Simulation summary

Compound & Space group & System & Functional & Remark & Result & measured \\
\hline
TaB$_{12}$ & No. 225 & - & PET-OMat-S (machine-learned potential) & - & lowest zone-center optical phonon frequency (negative if imaginary) -107.8 cm-1 & - \\
Ag$_{2}$POF$_{5}$ & No. 44 & - & AM05 & - & lowest zone-center optical phonon frequency (negative if imaginary) -36.94 cm-1 & - \\
AuPtCa$_{2}$ & No. 38 & -1.2% [100] uniaxial strain & CHGNet 0.3.0 (machine-learned potential) & - & lowest zone-center optical phonon frequency (negative if imaginary) 41.94 cm-1 & - \\
Ta3W3Ru2 & Immm & - & MACE-MPA-0 (machine-learned potential) & - & lowest zone-center optical phonon frequency (negative if imaginary) 55.82 cm-1 & - \\
alpha-B2O3 & P3121 & started as P31 & DFT-PBEsol & - & lowest zone-center optical phonon frequency (negative if imaginary) 111.0 cm-1; mean electronic dielectric constant ε$_{∞}$ 2.894; direction-averaged n(0) 1.701; birefringence (n$_{e}$ − n$_{o}$) -0.018 & refractive index = 1.648 (hexagonal, at 589 nm), size of the birefringence = 0.033 (hexagonal) \\
PtHfO$_{4}$ & No. 65 & - & SevenNet-l3i5 (machine-learned potential) & - & lowest zone-center optical phonon frequency (negative if imaginary) 109.7 cm-1 & - \\
Bi$_{3}$In$_{7}$As$_{2}$Sb$_{2}$ & No. 160 & - & PET-MAD-S 1.6 (machine-learned potential) & - & lowest zone-center optical phonon frequency (negative if imaginary) 18.50 cm-1 & - \\
ZnRh$_{7}$ & No. 225 & - & GFN1-xTB (tight binding) & - & lowest zone-center optical phonon frequency (negative if imaginary) 76.20 cm-1 & - \\
Al$_{2}$PAs & No. 115 & - & GFN1-xTB (tight binding) & - & lowest zone-center optical phonon frequency (negative if imaginary) 58.68 cm-1 & - \\
BeCd$_{3}$SeTe$_{3}$ & No. 156 & - & PET-OMat-S (machine-learned potential) & - & lowest zone-center optical phonon frequency (negative if imaginary) 23.70 cm-1 & - \\
VCr2MgB4 & Pmmm & - & DFT-PBEsol & - & lowest zone-center optical phonon frequency (negative if imaginary) 203.0 cm-1 & - \\
AsAt3 & R-3 & - & vdW-DF2 & - & lowest zone-center optical phonon frequency (negative if imaginary) 25.33 cm-1 & - \\
PtRu$_{4}$Nb$_{3}$ & No. 139 & - & PET-OMat-S (machine-learned potential) & - & lowest zone-center optical phonon frequency (negative if imaginary) -73.44 cm-1 & - \\
Al$_{3}$CuCo$_{4}$ & No. 166 & - & SevenNet-l3i5 (machine-learned potential) & - & lowest zone-center optical phonon frequency (negative if imaginary) 142.2 cm-1 & - \\
YFeO3 & P4mm & - & MACE-MPA-0 (machine-learned potential) & not the ground state & lowest zone-center optical phonon frequency (negative if imaginary) -79.85 cm-1 & - \\
Pb3SSe2 & P-3m1 & +0.75% biaxial strain in the (0001) plane & DFT-PBEsol & - & lowest zone-center optical phonon frequency (negative if imaginary) 43.98 cm-1 & - \\
AuNi$_{6}$Pt & No. 123 & - & PET-OMat-S (machine-learned potential) & - & lowest zone-center optical phonon frequency (negative if imaginary) 93.54 cm-1 & - \\
Ni$_{4}$NbTa & No. 164 & - & DFT-PBEsol & - & lowest zone-center optical phonon frequency (negative if imaginary) 78.32 cm-1 & - \\
Sc3InO6 & R3 & - & SevenNet-l3i5 (machine-learned potential) & - & lowest zone-center optical phonon frequency (negative if imaginary) 152.4 cm-1 & - \\
CuAg4Zn4 & I4/mmm & - & MACE-MPA-0 (machine-learned potential) & - & lowest zone-center optical phonon frequency (negative if imaginary) 64.71 cm-1 & - \\
In2CuVS4 & Amm2 & - & MACE-MPA-0 (machine-learned potential) & doubtful: it relaxed to a cell whose proportions differ from the given one's by over 8% & lowest zone-center optical phonon frequency (negative if imaginary) 39.72 cm-1 & - \\
Sr4RhAg3 & R-3m & - & PET-MAD-S 1.6 (machine-learned potential) & - & lowest zone-center optical phonon frequency (negative if imaginary) 45.14 cm-1 & - \\
Hf$_{2}$La$_{2}$O$_{7}$ & No. 4 & lattice parameters set to La$_{2}$Ti$_{2}$O$_{7}$ values & DFT-PBEsol & - & lowest zone-center optical phonon frequency (negative if imaginary) 35.14 cm-1; mean electronic dielectric constant ε$_{∞}$ 4.903; direction-averaged n(0) 2.214 & - \\
Mg2SnTe3 & P-3m1 & - & DFT-HSE06 & - & lowest zone-center optical phonon frequency (negative if imaginary) 52.77 cm-1 & - \\